Calculations on (AsH3)(H2S)7(As4S4)4 in P1 with r2SCAN+rVV10, without spin-orbit coupling, at 300 K yield an electron density-of-states effective mass of 3.19 m_e and a valence-band DOS effective mass of 3.73 m_e.
Calculations on the (110) surface of NaBa2OsO6 (sodium barium osmium oxide) in Fm-3m with DFT-r2SCAN yield a work function of 4.0 eV.
Calculations on Ag16PbMg7Ge8Se32 in P1 with HSEsol yield a theoretical band gap in the presence of spin-orbit coupling of 1.53 eV, a density of 5.33 g/cm3 and a ΔE vs. competing phases of 17 meV per atom.
Calculations on the (100) surface of PrErS3 (praseodymium erbium sulfide) in P2_1/m with DFT-r2SCAN yield a γ_surf of 0.8 J/m2.